| compound | space group | system | functional | remark | result |
|---|---|---|---|---|---|
| wurtzite polymorph of ZnO | - | stress-free, lowest unconstrained path found for polarization reversal in 48 formula units | LDA | not checked against measurements | ferroelectric switching barrier 67.2 meV per formula unit |
| bare W(110) | - | bis(cyclopentadienyl)dimethylhafnium adsorbed on a full inhibitor layer of butanal (bound by butanal → C4H7O* + ½ H2; 4.0 per nm²), 1.48 nm² cell | rev-vdW-DF2//r2SCAN+rVV10 | not checked against measurements | non-dissociative adsorption energy (negative if bound) -0.43 eV |
| the reaction Ta(NH2)F5* → Ta(HF)(NH)F4* on N-terminated ε-TaN(10-11) | - | - | RPBE//rev-vdW-DF2 | this method puts whole depositions too far uphill; a bond is so stretched that an adsorbate may be little more than its pieces | reaction energy relative to isolated adsorbed species, without coadsorbate interactions 0.15 eV |
| V_O + 2 H near the a-HfO2/a-InGaZn4O7 interface | - | 2.7 Å into the a-InGaZn4O7 from interface 1 | HSE06 | one site in one model; the passivant doesn't stay bonded at the defect | total spin moment in charge state +4 0.00 μB |
| gas-phase reaction Ga(NEt2)3 + NH3 → Ga(NH2)(NEt2)2 + HNEt2 | - | - | ωB97M-V//PBE0-D3(BJ) | not checked against measurements | reaction enthalpy change, ΔH_rxn (298 K) -3.3 kJ mol⁻¹; Gibbs free energy of reaction at 298 K and 1 bar -17 kJ mol⁻¹; Gibbs free energy of reaction at 500 K and 1 bar -29 kJ mol⁻¹; Gibbs free energy of reaction at 700 K and 1 bar -41 kJ mol⁻¹ |
| Si | - | point defect Sc(i), charge +1, spin 1, about C3v symmetry, nucleus: Si with 4 Si at 2.31 to 2.44 Å and 1 Sc at 2.55 Å, 2.55 Å from the atom with the most spin | DD-PBE0 on HSE06 geometries | the ground state is unsure; the isotropic part lacks core polarization | Si-29 contact hyperfine constant 5.48 MHz; anisotropic part b of the silicon-29 hyperfine interaction (where A∥ = a + 2b) 0.23 MHz |
| otherwise H-terminated Si(001)-(2×1) | - | reaction Ge2H6(g) → GeH3* + GeH3* (dissociative adsorption) at neighbouring atoms of two dimers in one row (bare Ge and bare Ge), 2.36 nm² surface cell | transition-state theory on HSE06-D3(BJ)//r2SCAN+rVV10 | r2SCAN+rVV10 missed its lab check on barriers | log10 of the rate coefficient in s⁻¹ for crossing the barrier out of the adsorbed state at 800 °C 9.3; log10 of the rate coefficient in s⁻¹ for crossing the barrier out of the adsorbed state at 1000 °C 9.8 |
| gas-phase reaction Al(CH3CH(CH3)O)(CH3)2 + SiH3OH → Al(OSiH3)(CH3)2 + CH3CH(CH3)OH | - | second reactant: a molecular model of a lone silanol, in its smallest model; surface modeled: silica | ωB97X-D3(BJ) | - | bond length r(Al–O) (reactant 1, reacting bond) 1.70 Å; Al–O Mayer bond order in the first reactant (reacting bond) 1.14; Hirshfeld stockholder charge of the first reactant's aluminum atom 0.61 e; H–O bond length (reacting bond, second reactant) 0.96 Å; Mayer bond order (MBO) of the reactive H–O bond in the second reactant 0.94 |
| body-centered cubic Mo(211) with one adsorbed F atom in each surface cell | - | lateral cell area of 146 Å² | LAK + Boltzmann transport | the same calculation in r2SCAN missed its lab check | 1 − p, with p the Fuchs specularity parameter (0 for specular reflection) 0.459; direction-averaged (ρ − ρ_bulk)·d per surface of a thick film 5.44 μΩ cm nm; one surface's contribution to (ρ − ρ0)d in a thick film with current along [1-1-1] 4.75 μΩ cm nm; one surface's contribution to (ρ − ρ0)d in a thick film with current along [01-1] 6.14 μΩ cm nm; per-defect diffuse scattering cross section 13.9 Å²; surface-defect resistivity increase times thickness, referred to the clean surface, per 1 nm⁻² of defects 1.64 μΩ cm nm |
| shorted thin-film capacitor of wurtzite-structured Al0.67Sc0.33N(0001) with Ti-terminated TiN(111) as top and bottom electrodes | - | 8 cation planes thick, ordered alloy with zigzag chains of the rarer cation, rock-salt TiN strained to fit the film, single domain, with 1/3 N added for each outermost cation at its top interface | r2SCAN+rVV10 | not checked against measurements; the electrode is strained by up to 5.6%; an interface reacted | Eup − E_down per unit area -0.67 J/m² |
| rutile GeO2 | P42/mnm, No. 136 | point defect V(Ge), charge -2, spin 1, about Ci symmetry, nucleus: Ge with 6 O at 1.74 to 1.96 Å, 1.9 Å from the atom with the most spin, mean of 2 alike | HSE06 | the isotropic part lacks core polarization | smallest-magnitude principal value of the ⁷³Ge hyperfine tensor 5.27 MHz; ⁷³Ge principal hyperfine coupling constant of intermediate magnitude 5.39 MHz; germanium-73 hyperfine interaction along the principal axis of strongest coupling 5.75 MHz |
| wurtzite GaN | P63mc | Zn on Ga's site, charge 0, spin 1/2, about Cs symmetry, nucleus: Ga with 4 N at 1.93 to 1.95 Å, 1.94 Å from the atom with the most spin, mean of 2 alike | HSE06 | - | e²qQ/h for ⁶⁹Ga 8.76 MHz; asymmetry parameter η 0.38; Voronoi atomic spin population ρ -0.005 electrons; atomic s spin population ρs (PAW sphere) -0.005 electrons; atomic p spin population ρp (PAW sphere) -0.006 electrons; atomic d spin population ρd (PAW sphere) 0.008 electrons |
| CoAl | Pm-3m | free-standing 1.31 nm diameter [110] nanowire, 48 atoms per repeat, as Al24Co24 | PBEsol | - | largest local magnetic moment on any atom 1.24 μB; lowest site magnetic moment (largest moment taken as positive) -0.07 μB; sum of local magnetic moments per 48-atom cell 7.62 μB |
| gaseous AlClBr | - | name: bromochloroaluminium | CCSD(T)//ωB97X-D3(BJ) | not checked against measurements | IE_v 8.62 eV; vertical electron affinity 1.93 eV; AEA 2.43 eV; vertical detachment energy (VDE) of the anion 2.95 eV |
| adlayer of EtCp on Ru(10-15) | - | surface cell area 1.69 nm² | optB88-vdW//rev-vdW-DF2 | not checked against measurements; a forced packing, past saturation | average formation energy per adsorbate at a coverage of 4.7 nm⁻², relative to gas-phase CH4 and H2 5.98 eV |
| the gas-phase dissociative ionization e⁻ + Ru(allyl)Br(CO)2 → Ru(allyl)(CO)2⁺ + Br + 2 e⁻ | - | - | r2SCAN-D4//ωB97X-D3(BJ) | not checked against measurements | thermochemical threshold Eth(0 K) 10.10 eV |